Task: estimate the RPBE result for Ni replacing Si at the (131) twin boundary in C54-phase TiSi₂ (one solute atom per 0.73 nm², with a the shortest axis and c the longest) (remark: not checked against measurements).
Answer: minimum segregation energy over all sites, relative to a substitutional site in bulk TiSi₂ (negative if bound) -1.08 eV